The recoil ejection of H from the surface of H-modified Si(100) (6.8 H atoms/nm² added to the clean p(2×2) buckled-dimer surface) (outermost H atom with 1 H-Si bond to the surface, 3.707 eV recoil along the outward surface normal, 1.18 nm² cell, 0 K, single trajectory) was studied in r2SCAN molecular dynamics, where its force pulling the H back (at 2.13 fs) equals 2.88 eV/Å, its force pulling the H back (at 4.92 fs) equals 2.37 eV/Å, its force pulling the H back (at 9.08 fs) equals 0.81 eV/Å and its force pulling the H back (at 15 fs) equals 0.34 eV/Å.